Calculations on Al₃Ga₂P₃Sb₂ (space group Cm, #8) with MACE-MPA-0 (machine-learned potential) yield a Hill shear modulus of 34.49 GPa, a Young's modulus (Voigt–Reuss–Hill average) of 89.25 GPa, a highest phonon frequency at q = 0 for the cell used in the calculation of 406.3 1/cm, a mixing enthalpy with respect to Cm Ga₂Al₃Sb₅ and Cm Ga₂Al₃P₅ of 27.00 meV atom⁻¹, a Poisson's ratio from the Hill-averaged bulk and shear moduli of 0.294 and an empirically predicted hardness HV of 5.208 GPa.
Calculations on the (100) surface of CsNaHgTe2 (space group I-4m2) (9.5 Å film) with HSE06 yield a mean nearest-neighbour distance of 3.038 Å, a height difference between the highest and lowest nuclei in the film of 11.50 Å and a shortest interatomic distance of 2.741 Å.
With HSE06+D3(BJ), we obtain for a sheet of BiInSb2Te6 (space group Pm) (1 layer) a calculated minimum direct band gap of 1.260 eV.
With PET-OMat-S (machine-learned potential), we obtain for the (110) Fe₅NiPd₃Pt surface (space group P4mm, #99) (7.5 Å thick) a γ_surf of 2.0 J/m2.